Simulation summary

Q: What does DFT (r2SCAN) give for the C_Si defect near the polar-face SiO2/4H-SiC interface (1.4 Å from the SiO2/4H-SiC(000-1) interface (C face, interface 2), on the SiC side, site bonded to 4 C) (remark: one site in one model; shallow levels aren't counted; includes a wider rearrangement of the stack)?
A: The thermodynamically stable charge state with EF at the 4H-SiC valence band maximum is 2 e and the stable charge state for EF at the 4H-SiC conduction band minimum is 0.00 e.